Calculated properties

Crystal	Symmetry	Theory	Atomic volume [Å³/atom]
ThAsSe	P4/nmm	r2SCAN meta-GGA	24.4